{"formula": "PtAu5", "sg": "C2/m", "xc": "PBEsol", "N(E) within ~0.2 eV of EF [states/eV per atom]": 0.359}
{"formula": "UFeSe3", "sg": "Cmcm", "xc": "r2SCAN", "remark": "doubtful: it relaxed to a cell whose proportions differ from the given one's by over 8%", "N(E) within ~0.2 eV of EF [states/eV per atom]": 0.234, "spin polarization P close to the Fermi level [%]": 74.17, "maximum spin magnetic moment on a single atom [μ_B]": 3.412}
{"formula": "YGe2 (yttrium germanide)", "sg": "#141", "case": "+2% biaxial strain in the (001) plane, other dimensions held", "xc": "BLYP", "N(E) within ~0.2 eV of EF [states/eV per atom]": 0.354}
{"formula": "intermetallic Ta2IrAl5", "sg": "#12", "xc": "PBEsol", "N(E) within ~0.2 eV of EF [states/eV per atom]": 0.528}
{"formula": "In3Te4 (indium telluride)", "sg": "#166", "case": "+0.8% uniaxial strain along [1-100]", "xc": "rVV10", "N(E) within ~0.2 eV of EF [states/eV per atom]": 0.271, "energy relative to the unstrained structure [meV atom⁻¹]": 0.322, "stress along the uniaxial loading direction (positive for tension) [GPa]": 0.385}
{"formula": "intermetallic MnAgCuAl", "sg": "#216", "case": "+1% biaxial strain in the (001) plane", "xc": "LDA", "N(E) within ~0.2 eV of EF [states/eV per atom]": 0.348, "average vF [10⁵ m/s]": 7.432, "spin polarization P close to the Fermi level [%]": -5.55, "maximum spin magnetic moment on a single atom [μ_B]": 3.329, "MAE (positive for easy axis) [meV atom⁻¹]": 0.002, "uniaxial magnetocrystalline anisotropy constant Ku (positive for easy axis) [MJ/m³]": 0.022}
{"formula": "CoNi3SiGe", "sg": "#156", "case": "at 6 GPa", "xc": "r2SCAN", "N(E) within ~0.2 eV of EF [states/eV per atom]": 0.542}
{"formula": "intermetallic WRu", "sg": "#51", "xc": "vdW-DF3-opt1", "N(E) within ~0.2 eV of EF [states/eV per atom]": 1.046, "average vF [10⁵ m/s]": 3.875}